Calculated properties

finite-field PBEsol gives those unreacted Si-H bonds that were held in place (6 per cell) around the step GaCl3(g) → GaCl2* + Cl* (at two bonded surface atoms (bare Si and bare Si)) on otherwise hydrogen-terminated Si(110) surface (cell covering 1.3 square nanometres) (remark: not checked against measurements; each bond is taken as a local mode) a total infrared stretching intensity before the reaction step, polarised perpendicular to the surface of 43 km/mol.
finite-field PBEsol predicts that those unreacted N-H bonds that were held in place (4 per cell) around the step N-H* + MoO2Cl2 → N-MoO2Cl* + HCl on monoclinic HfO2(001) surface after amination, with 3.8 bridging NH2 per nm² and 3.8 bridging OH per nm² (cell covering 1.1 square nanometres) (remark: not checked against measurements; each bond is taken as a local mode) has a total infrared stretching intensity before the reaction step, polarised perpendicular to the surface of 8 km/mol.
finite-field PBEsol gives those unreacted O-H bonds that were held in place (6 per cell) around the step O-Hf(NEtMe)(OH)2* + H2O → O-Hf(OH)3* + HNEtMe (earlier: Hf(NEtMe)4 binds at O-H and loses NEtMe as HNEtMe, then H2O replaces the grafted group's NEtMe with OH, releasing HNEtMe (twice)) on α-cristobalite SiO2(101) with 4.9 single silanols per nm² (1.6 nm² cell) (remark: not checked against measurements; the product may have lower forms; each bond is taken as a local mode) a total IR intensity of their stretching modes after the reaction step (electric field normal to the surface) of 538 km/mol.